Simulation summary

When an In atom (bonded to 4 O and 1 H; to 5 O without the defect; 1.91 Å from the defect) at an O vacancy holding two H (charge 0; as two H on metals; the missing O was bonded to 2 In, 1 Ga and 1 Zn; nearest metals Ga at 1.7 Å, Zn at 2.0 Å, In at 2.2 Å, In at 2.6 Å and Zn at 3.3 Å) in non-crystalline InGaZnO4 formed by cooling at 3 kelvin per picosecond is calculated with r²SCAN (remark: such values missed their lab check, which had only other elements; a learned potential made the glass), the C_Q(¹¹⁵In) is 370 MHz and the EFG tensor asymmetry is 0.10.